{"formula": "InAl3O6", "sg": "Cm", "xc": "r2SCAN", "cell length a [Å]": 12.25, "cell length b [Å]": 3.038, "lattice constant c [Å]": 5.813, "crystallographic density Dx [g cm⁻³]": 4.593, "average nearest-neighbor distance ⟨dNN⟩ [Å]": 1.816, "lattice parameter β (conventional cell) [°]": 102.9}